DFT results

Crystal; Space group; Method; Softest optical mode frequency at q = 0 (negative if unstable) [cm⁻¹]
CsOsF6; R-3m, #166; LDA; -86.91
Ni4Ag3; I4/mmm, #139; EAM (force field); 62.41
HfTaMo2Ge2; P4mm, #99; PET-OMAD-S (machine-learned potential); 70.04
Mo4Co3Ir3; P3m1, #156; MACE-MPA-0 (machine-learned potential); -38.68